Task: estimate the r²SCAN result for Zr11Lu12PO41N in No. 1.
Answer: density 6.78 g/cm³, energy above competing phases 100 meV/atom and cohesive energy 7.24 eV/atom

Q: What does HSE06+D3 give for GaAuO2 in No. 166?
A: The calculated least direct gap is 2.75 eV, the calculated band gap with spin-orbit coupling is 1.04 eV, the density is 10.57 g/cm³ and the energy above competing phases is 51 meV/atom.

Task: estimate the LDA result for the (101) surface of Sn3In12Zr5 in No. 87.
Answer: surface energy 1.2 J/m2

Task: estimate the HSE06 result for Ba3C2N4Te in No. 58.
Answer: calculated band gap 3.1 eV